Simulation summary

reduced-density amorphous InGaZnO4 (ρ = 5.24 g cm⁻³), O atom (bonded to 1 Ga and 2 Zn; 3.13 Å from the defect) at an O vacancy (charge 0; the missing O was bonded to 1 In, 1 Ga and 1 Zn; nearest metals In at 1.4 Å, Ga at 1.4 Å, Zn at 2.6 Å, Zn at 3.4 Å and Zn at 3.5 Å) by DFT-r2SCAN (remark: such values missed their lab check; a learned potential made the glass) -> ¹⁷O quadrupole coupling C_Q (eQV_zz/h) 4.75 MHz, quadrupolar asymmetry parameter ηQ 0.52